Computed values

Formula, Symmetry, Method, "Near-Fermi-level density of states (DOS, window half-width ≈ 0.2 eV) [states/eV per atom]"
GeSiC, "Imm2, No. 44", GFN1-xTB (tight binding), 0.081